First-principles data

At the r²SCAN+rVV10 level, Cl2 adsorbed on α-cristobalite SiO2(101) with 2.4 OSiMe3 and 2.4 OH per nm² (coverage 0.61 per nm², intact) (remark: not checked against measurements; distant slab atoms move, so it may depend on the cell's size; one of several forms of this termination; at best metastable, as a reacted form is lower in r2SCAN+rVV10) shows a binding energy to the surface (negative if bound) of -0.39 eV.
At the RPBE-D3//r²SCAN+rVV10 level, SiH3 adsorbate on a fluorinated α-Al2O3(0001) slab, 15.3 bridging F atoms/nm² (intact molecule, surface coverage 0.73 nm^-2) (remark: not checked against measurements) shows a binding energy to the surface (negative if bound) of -0.19 eV.
At the r²SCAN+rVV10//rev-vdW-DF2 level, SiF3N(CH3)2 adsorbed on Si-terminated MnP-type RhSi(011) (axes b < a < c) (remark: the same calculation in rev-vdW-DF2 missed its lab check) shows a ΔE_ads (negative for stable adsorption) of -1.10 eV and a formation energy with respect to gaseous CH4, NH3, SiH4, HF and H2 of -3.75 eV.
At the r²SCAN+rVV10 level, hexafluoroacetylacetone (enol) adsorbed on bare Mo(110) (intact molecule, surface coverage 0.89 nm^-2) (remark: this method missed its lab check) shows a binding energy to the surface (negative if bound) of -3.65 eV.
At the ωB97M-V//r²SCAN+rVV10 level, HNMe2 adsorbed on Si(111), with one CH3 on each top Si atom (coverage 0.87 per nm², intact) (remark: not checked against measurements) shows a binding energy to the surface (negative if bound) of -0.31 eV.
At the r²SCAN+rVV10 level, SiH2(NHtBu)2 adsorbed on chlorinated monoclinic HfO2(-111), with 2.3 terminal Cl and 6.9 bridging Cl per nm² (intact molecule, surface coverage 0.76 nm^-2) (remark: not checked against measurements) shows a binding energy to the surface (negative if bound) of -0.68 eV.
According to HSE06-D3//r²SCAN+rVV10, adsorbed CH2 on the hydroxylated (-111) surface of monoclinic ZrO2, with 4.5 bridging OH groups per nm² (intact molecule, surface coverage 0.75 nm^-2) (remark: not checked against measurements) has a binding energy to the surface (negative if bound) of -2.78 eV.
According to RPBE//rev-vdW-DF2, CH3CH2OH adsorbed on Ir(111) already carrying 11.6 F adatoms per square nanometre (surface cell area 1.03 nm²) (remark: the same calculation in rev-vdW-DF2 missed its lab check on clean surfaces) has a ΔE_ads (negative for stable adsorption) of -0.83 eV and a ΔΔE_ads vs. clean surface (positive = weaker binding) of -0.87 eV.